SrCl2 (111) grown on Ba5Nb4O15 (0001) was studied in r2SCAN+rVV10 with HSE06 band edges, where its valence offset (film less substrate) equals -1.78 eV and its conduction offset (film less substrate) equals 0.768 eV.
Within r2SCAN+rVV10 with HSE06 band edges, PbSe (100) grown on SrSe (100) is found to have a valence offset (film less substrate) of 1.33 eV and a conduction offset (film less substrate) of -1.30 eV.
Within r2SCAN+rVV10, RuO2 (110)/Er (0001), coincidence cell 2 is found to have a work of separation of 5.83 J/m², a shortest distance across of 2.08 Å and a contact potential of 2.09 eV.
monolayer WSSe stacked on monolayer antimonene was studied in r2SCAN+rVV10 with HSE06 band edges, where its electron barrier from the lower sheet into the upper equals 0.0756 eV.
Within r2SCAN with HSE06 band edges, NiGe deposited on InGaAs2 (001) (remark: this method failed a lab check: a barrier's change between two contacts on one III–V crystal; this method failed a lab check: a barrier's change between two nitrides or other such compounds on Si or Ge) is found to have an electron barrier of -0.0823 eV and a hole barrier of 0.601 eV.
R-3c GaF3(01-12) on Pbca HfO2(001), fit 2 was studied in r2SCAN+rVV10, where its work of separation equals 1.87 J/m², its shortest distance across equals 1.90 Å and its interface dipole equals 1.64 eV.
Within r2SCAN+rVV10, I-42d ZnGeAs2(110) on F-43m TbNiSb(110) is found to have a work of separation of 1.46 J/m², a shortest distance across of 2.41 Å and an interface dipole of 1.07 eV.
Fm-3m CaS(100) on Immm CsS(101) was studied in r2SCAN+rVV10, where its work of separation equals 0.261 J/m², its shortest distance across equals 3.02 Å and its interface dipole equals 1.98 eV.
Within r2SCAN+rVV10 with HSE06 band edges, hexagonal CdS (0001)A grown on Na2Se (111) is found to have a valence offset (film less substrate) of 0.278 eV and a conduction offset (film less substrate) of -0.478 eV.
I4/mmm RbAgO(110) on F-43m BN(110) was studied in r2SCAN+rVV10 with HSE06 band edges, where its valence offset (film less substrate) equals 2.83 eV and its conduction offset (film less substrate) equals -0.0764 eV.
CsF (100)/SrS (100), coincidence cell 2 was studied in r2SCAN+rVV10, where its work of separation equals 0.295 J/m², its shortest distance across equals 2.46 Å and its interface dipole equals -1.38 eV.
Within r2SCAN with HSE06 band edges, WSi2 deposited on Ga2AsSb (110) (remark: this method failed a lab check: a barrier's change between two contacts on one III–V crystal; this method failed a lab check: a barrier's change between two nitrides or other such compounds on Si or Ge) is found to have an electron barrier of 0.0651 eV and a hole barrier of 0.346 eV.
Within r2SCAN+rVV10, rhombohedral BaTiO3 (11-20)/AlGa3N4 (010) [wurtzite (11-20)] is found to have a work of separation of 1.64 J/m² and a shortest distance across of 1.76 Å.
SnO (001)/Bi2SiO5 (100) was studied in r2SCAN+rVV10, where its shortest distance across equals 2.86 Å and its interface dipole equals -0.879 eV.
Si (100)/trigonal Si3N4 (10-10), coincidence cell 2 was studied in r2SCAN+rVV10, where its work of separation equals 2.32 J/m², its shortest distance across equals 1.70 Å and its interface dipole equals 0.944 eV.
Re (0001) on top of ZrC (110) was studied in r2SCAN+rVV10, where its work of separation equals 4.74 J/m², its work of adhesion (at most twice the metal's surface energy) equals 4.74 J/m², its contact angle equals 61.4 degrees and its spacing equals 1.66 Å.
Within r2SCAN+rVV10 with HSE06 band edges, Pt(001) on In2O3(110) (bixbyite structure) is found to have an electron barrier of 0.240 eV.
CdSnP2 (110) grown on UO3 (110) was studied in r2SCAN+rVV10 with HSE06 band edges, where its valence offset (film less substrate) equals 1.76 eV and its conduction offset (film less substrate) equals 0.624 eV.
Pt (100)/ZrPtGe (001), coincidence cell 2 was studied in r2SCAN+rVV10, where its work of separation equals 4.56 J/m², its shortest distance across equals 2.39 Å and its contact potential equals 1.29 eV.
Within r2SCAN+rVV10, YScO3 (110)/hexagonal GaN (10-10) is found to have a work of separation of 2.00 J/m², a shortest distance across of 1.89 Å and an interface dipole of -0.312 eV.
olivine Cd2GeO4 (100) was studied in r²SCAN, where its surface energy equals 0.8 J/m².
Within r2SCAN+rVV10 with HSE06 band edges, SrO (100) grown on ZnTiO3 (0001) is found to have a valence offset (film less substrate) of 1.78 eV and a conduction offset (film less substrate) of 1.79 eV.
amorphous HfSiO4 with a Ba overlayer was studied in r²SCAN (remark: a learned potential made the glass), where its work function of the parted electrode equals 2.28 eV.
CaI2 (0001) grown on rhombohedral InSe (0001) was studied in r2SCAN+rVV10 with HSE06 band edges, where its valence offset (film less substrate) equals -1.35 eV and its conduction offset (film less substrate) equals 1.80 eV.
SrS (100)/cubic SrZrO3 (100) was studied in r2SCAN+rVV10, where its work of separation equals 1.67 J/m², its shortest distance across equals 2.62 Å and its interface dipole equals 0.857 eV.
AlNbO4 (110) grown on ZnTe (110) was studied in r2SCAN+rVV10 with HSE06 band edges, where its valence offset (film less substrate) equals -3.52 eV and its conduction offset (film less substrate) equals -0.443 eV.
Within r2SCAN+rVV10 with HSE06 band edges, BaAg5 (0001) deposited on MgO (100), coincidence cell 2 (remark: this method failed a lab check: a barrier's change between two metals on one substrate) is found to have an electron barrier of 3.29 eV and a hole barrier of 3.40 eV.
Within r2SCAN+rVV10, BeGeN2 [#33] is found to have a volume of 9 Å³ per atom.
Within r²SCAN, NbN [I41md] is found to have a formation energy of -1.3 eV per atom. When NbN (phase not stated) is measured, the formation enthalpy is -59 kcal/mol (298 K).
BaWO4 (001)/GaP (110) was studied in r2SCAN+rVV10, where its work of separation equals 0.487 J/m², its shortest distance across equals 1.98 Å and its interface dipole equals -1.66 eV.
PtCoO2 (01-12) deposited on ZnSe (110) was studied in r2SCAN+rVV10 with HSE06 band edges (remark: this method failed a lab check: a barrier's change between two metals on one substrate), where its electron barrier equals 1.20 eV and its hole barrier equals 1.14 eV.
TiGe2 (111)/BaO (100) was studied in r2SCAN+rVV10, where its shortest distance across equals 1.89 Å and its interface dipole equals 2.64 eV.